formula & space group & method & remark & total magnetic moment per atom [μB/atom] \\
\hline
Li2CdTi3O8 & R-3m & r2SCAN & - & 0.0 \\
SmMo6Se8 & R-3 & r2SCAN & 4f moments left out & 0.0 \\
CoAlSi & No. 99 & r2SCAN & - & 0.0 \\
Ta$_{2}$Fe$_{3}$P & No. 194 & r2SCAN & - & 0.0 \\
SnH4 & I-43m & rev-vdW-DF2 & - & 0.0 \\
AcOsO$_{4}$ & No. 36 & r2SCAN & - & 0.0 \\
magnesium alanate & No. 3 & r2SCAN+rVV10 & - & 0.0 \\
Fe$_{2}$O(AsO$_{4}$) & No. 141 & r2SCAN & - & 0.0 \\